{"compound": "interstitial H in the GeO2/Ge(001) interface region", "system": "2.5 Å into the Ge from interface 2, bonded to 1 O at charge +1, bonded to 1 Ge at charge -1", "method": "HISS", "remark": "one site in one model; a metastable level in HSE06; includes a wider rearrangement of the stack; not converged with the cell's size; its depth differs with its charge; the same calculation in HSE06 missed its lab check", "transition level above valence band of Ge (+1/0) [eV]": 0.67}